formula  symmetry  system  functional  remark  equilibrium activation energy for diffusion by the Pd vacancy mechanism, relative to its most stable site (Pd-rich limit) [eV]  activation energy for Pd-vacancy-mediated diffusion at equilibrium under Si-rich conditions, referenced to the most stable site [eV]
Pd2Si  P-62m, #189  Zn dissolved, rich limits from the elemental reference phases or the onset of spontaneous vacancy formation, neglecting secondary compound phases  PBEsol on r2SCAN geometries  the same calculation in r2SCAN missed its lab check  5.14  1.74